With r2SCAN ΔSCF on HSE06 geometries, we obtain for an N atom (bonded to 2 Al at 1.93 to 2.10 Å and 2 Ga at 1.93 to 1.96 Å; 3.2 Å from the defect's centre; 0.8 Å into the Al0.25Ga0.75N from the interface at the N face (000-1) of Al0.25Ga0.75N) at an N dangling bond (backed by three Al) (charge -1; 1.3 Å into the Al0.25Ga0.75N from the interface at the N face (000-1) of Al0.25Ga0.75N) in a stack of Al$_2$O$_3$ on (0001) Al$_{0.25}$Ga$_{0.75}$N (remark: atoms' shifts narrowly missed their lab check; one small model of the interface; the glass has partly ordered) a N 1s CLS vs. the mean BE in the defect-free Al$_{0.25}$Ga$_{0.75}$N interior of -0.71 eV.

With RPBE ΔSCF on r2SCAN+rVV10 geometries, we obtain for an N atom (bonded to 2 C and W) of intact adsorbed W(NtBu)2(NMe2)2 on bare C54-TiSi2(001) (coverage 0.64 per nm²) (remark: not checked against measurements; the thin slab distorts; the surface is metastable, as it has a lower form; partly dissociated, with a bond stretched by over 18%; a bond of the surface opens) a core-level N 1s binding-energy shift (relative to N bonded to 2 C and W in gaseous W(NtBu)2(NMe2)2, after adding the adsorbate-free surface's work function) of -1.92 eV.

With HSE06 ΔSCF on r2SCAN geometries, we obtain for the Va$_{\mathrm{N}}$-Be$_{\mathrm{Ga}}$ complex in GaN (charge 0, atom: N with 1 Be at 1.70 Å and 3 Ga at 1.95 to 1.97 Å, 1.7 Å from the defect) (remark: such values missed their lab check) a N 1s core-level shift (CLS) referenced to the ideal bulk crystal of -0.24 eV.

With r2SCAN ΔSCF on r2SCAN+rVV10 geometries, we obtain for an N atom (in a molecule with no bond to the surface; bonded to 3 C; one of 2 alike) of intact adsorbed 1,3-dimethylimidazol-2-ylidene on OH- and H-passivated Si(100)-2×1 (one of each per dimer, OH lining one side of the row and H the other) (surface concentration Γ = 0.85 nm⁻²) (remark: not checked against measurements; the surface is metastable, as it has a lower form; at best metastable, as a reacted form is lower; less sure, as electrons probably drifted into a level that the hole pulls down) a N 1s CLS relative to N with 3 C neighbors in the gaseous NHC IMe of 0.23 eV and a final-state (screening) part of the N 1s shift (relative to N bonded to 3 C in gaseous IMe) of -1.28 eV.

With r2SCAN ΔSCF on r2SCAN+rVV10 geometries, we obtain for an N atom (in C8H25HfN4; bonded to 2 C and Hf; one of 3 alike) of reacted Hf(NMe2)4 (turned into C8H25HfN4 (with H from the slab, on O)) on hydroxylated wurtzite ZnO(10$\bar{1}$0) with 3.0 on-top OH, 3.0 μ-OH and 3.0 H$_2$O per square nanometre (surface concentration Γ = 0.75 nm⁻²) (remark: not checked against measurements; other products may be lower) a N 1s BE shift from N attached to 2 C and one Hf in TDMAHf vapor of -0.62 eV, a nitrogen 1s chemical shift (initial-state part, relative to nitrogen bonded to 2 C and Hf in TDMAH vapour) of 0.17 eV and a final-state relaxation part of the N 1s chemical shift relative to N bonded to 2 C and one Hf in an isolated Hf(NMe2)4 molecule of -0.79 eV.

With HSE06 ΔSCF on r2SCAN+rVV10 geometries, we obtain for an N atom (in C4H12NSi; bonded to 2 C and Si, and to Al of the surface) of reacted SiMe3(NMe2) (split into C4H12NSi (on Al and O) and CH3 (on Al)) on bare amorphous Al2O3 (coverage 0.90 per nm²) (remark: not checked against measurements; one small patch, and a learned potential made the glass; other products may be lower) an E$_B$(N 1s) − E$_B$(N 1s of N bonded to 2 C and one Si in SiMe3(NMe2) gas) of 1.48 eV.

Calculations on an N atom (in C4H13N2Si; bonded to 2 C and Si, and to In of the surface) of the adsorbed product of the step O-H* + SiH(NMe2)3 → O-SiH(NMe2)2* + HNMe2 on (111) facet of In$_2$O$_3$ in the bixbyite structure, hydroxylated to 3.4 bridging OH per nm² (surface concentration Γ = 0.56 nm⁻²) with HSE06 ΔSCF on r2SCAN+rVV10 geometries (remark: not checked against measurements; the product may have lower forms) yield a N 1s core-level shift (CLS) referenced to N with 2 C and one Si as bonded neighbors in the free tris(dimethylamino)silane (3DMAS) molecule of -0.27 eV.

Calculations on an N atom (in C8H24HfN4; bonded to 2 C and Hf, and to Ge of the surface) of reacted Hf(NMe2)4 (turned into C8H24ClHfN4 (with Cl from the slab, on Ge)) on Cl-terminated Ge(100)-(2×1) (one Cl per dimer atom) (surface concentration Γ = 0.78 nm⁻²) with PBEsol ΔSCF on r2SCAN+rVV10 geometries (remark: not checked against measurements; other products may be lower) yield a N 1s BE shift from N attached to 2 C and one Hf in TDMAHf vapor of 1.28 eV.

Calculations on an N atom (in C6H18N3Sn; bonded to 2 C and Sn, and to Si of the surface) of reacted Sn(NMe2)4 (split into C6H18N3Sn (on Ge and Si) and C2H6N (on Si)) on bare Si0.5Ge0.5(100), with buckled dimers (p(2×2)) (coverage 0.82 per nm²) with PBEsol ΔSCF on r2SCAN+rVV10 geometries (remark: not checked against measurements; one random arrangement of the alloy; other products may be lower) yield a shift in N 1s binding energy from that of N bonded to 2 C and Sn in tetrakis(dimethylamido)tin(IV) vapour of 0.74 eV.

Calculations on an N atom (bonded to 2 C and Zr, and to Ir of the surface; one of 3 alike) of intact adsorbed ZrCp(NMe2)3 on clean (111) surface of iridium (surface concentration Γ = 0.98 nm⁻²) with PBEsol ΔSCF on r2SCAN+rVV10 geometries (remark: not checked against measurements; at best metastable, as a reacted form is lower) yield a core-level N 1s binding-energy shift (relative to N bonded to 2 C and Zr in gaseous ZrCp(NMe2)3, a mean over 3 such atoms, after adding the adsorbate-free surface's work function) of 1.63 eV.

With RPBE ΔSCF on r2SCAN+rVV10 geometries, we obtain for an N atom (in C8H24N4Ta; bonded to 2 C and Ta, and to Mo of the surface; one of 3 alike) of the adsorbed product of the step Ta(NMe2)5 → Ta(NMe2)4* + NMe2* on bare Mo(110) (coverage 0.89 per nm²) (remark: not checked against measurements; the product may have lower forms) a core-level N 1s binding-energy shift (relative to N bonded to 2 C and Ta in gaseous Ta(NMe2)5, a mean over 5 such atoms, after adding the adsorbate-free surface's work function) of 0.80 eV.

Calculations on the Ti$_{\mathrm{Si}}$-B$_{\mathrm{Si}}$ complex in beta-Si$_3$N$_4$ (charge -1, atom: N with 1 B at 1.56 Å, 1 Si at 1.70 Å and 1 Ti at 1.85 Å, 1.6 Å from the defect) with r2SCAN ΔSCF (remark: such values missed their lab check) yield a N 1s core-level shift relative to the same site in the perfect crystal of -1.50 eV, a N 1s core-level binding energy shift relative to the average over N sites in the perfect crystal of -1.80 eV, an initial-state component of the nitrogen 1s XPS chemical shift, referenced to the same crystallographic site in the defect-free host of -1.00 eV and a final-state relaxation contribution to the N 1s BE shift from the perfect-lattice value at the same site of -0.50 eV.

With r2SCAN ΔSCF on r2SCAN+rVV10 geometries, we obtain for an N atom (bonded to 3 C, and to Zr of the surface) of intact adsorbed NMe3 on clean ($\bar{1}$11)-oriented monoclinic ZrO$_2$ surface (surface concentration Γ = 0.75 nm⁻²) (remark: not checked against measurements) a core-level N 1s binding-energy shift (relative to N bonded to 3 C in gaseous NMe3) of 0.60 eV, an initial-state part of the N 1s shift (relative to N bonded to 3 C in gaseous NMe3) of 2.20 eV and a final-state (screening) part of the N 1s shift (relative to N bonded to 3 C in gaseous NMe3) of -1.60 eV.

Calculations on an N atom (in C12H30N4W; bonded to 2 C and W, and to Ta of the surface) of reacted W(NtBu)2(NMe2)2 (split into C10H24N3W (on N and Ta) and C2H6N (on Ta)) on adsorbate-free cubic-phase TaN(100) with structural distortion (surface concentration Γ = 0.65 nm⁻²) with RPBE ΔSCF on r2SCAN+rVV10 geometries (remark: not checked against measurements; the thin slab distorts; the surface is metastable, as it has a lower form; the slab is probably too thin, so it may be 0.4 eV off; other products may be lower) yield a core-level N 1s binding-energy shift (relative to N bonded to 2 C and W in gaseous W(NtBu)2(NMe2)2, after adding the adsorbate-free surface's work function) of -1.33 eV.

With PBEsol ΔSCF on r2SCAN geometries, we obtain for N on B's site next to interstitial H in h-BN [P63/mmc] (at the measured lattice, charge +1, atom: N with 1 H at 1.05 Å and 3 N at 1.47 Å, part of the defect) (remark: such values missed their lab check) a N 1s core-level shift (CLS) referenced to the ideal bulk crystal of 7.41 eV.

Calculations on an N atom (bonded to 3 Si at 1.72 to 1.84 Å; 5.0 Å from the defect's centre; 2.9 Å into the amorphous Si3N4 from the other interface) at an N vacancy (charge +1; 4.2 Å into the amorphous Si3N4 from the interface) in a stack of Si$_3$N$_4$/Si(111) with r2SCAN ΔSCF on HSE06 geometries (remark: atoms' shifts narrowly missed their lab check; one small model of the interface; atoms move off their sites) yield a ΔBE (N 1s, same atom, with defect minus without) of 3.58 eV.